First-principles data

Task: estimate the HSE result for Cr2TaNb2N5 (space group P1).
Answer: magnetization M 0.4 Bohr magnetons per atom

Task: estimate the SevenNet-0 (machine-learned potential) result for Lu2CuN3 (space group Immm, orthorhombic).
Answer: GH 83.04 GPa, Young's modulus E in the Hill approximation 216.6 GPa, Poisson's ratio (Voigt–Reuss–Hill average) 0.304, aggregate compressional wave velocity VP 5.273 km/s, vt (polycrystal) 2.799 km/s and elastic Debye temperature θD 408.0 K

Q: What does HSE give for CsRb2MnO4 (space group I-42m, tetragonal) (under an applied pressure of 1.5 GPa)?
A: The magnetization M is 0.2 Bohr magnetons per atom.

Task: estimate the DFT-LDA result for ZrTeSe4 (space group C2/m) (+3% biaxial strain in the (100) plane).
Answer: strain energy Es 15.47 meV/atom and ⟨σ∥⟩ (tension positive) 3.100 GPa

Q: What does HSE give for Ca4SnGeTe6 (space group C2/m, monoclinic)?
A: The unit cell dimension a is 7.732 Å, the b-axis length is 13.46 Å, the c is 7.728 Å, the mass density is 4.885 g/cm3, the mean nearest-neighbour (NN) spacing is 3.108 Å and the angle β between the conventional lattice vectors a and c is 109.2 °.

Q: What does GGA-PBEsol give for ordered Mg0.5Cd0.5Se (space group P3m1, trigonal) (in the MgZnSe2 lattice)?
A: The lowest optical phonon frequency at Γ (imaginary shown as negative) is 17.08 cm-1, the one-third of the trace of the high-frequency dielectric tensor is 5.870 and the long-wavelength index of refraction (isotropic average) is 2.423.

Q: What does r²SCAN give for NiCo6Ge (space group P-6m2)?
A: The lowest optical phonon frequency at Γ (imaginary shown as negative) is 108.2 cm-1.

Q: What does rVV10 give for Sn4H8N2S2 (space group C2/c)?
A: The electron effective mass m* is 0.62 m0.